Task: estimate the r2SCAN result for Rh₈Pd₅Te₅ (space group I4/m).
Answer: crystal density 11.16 g cm⁻³, cohesive energy per atom 4.36 eV/atom and DOS at E_F 0.473 per eV per atom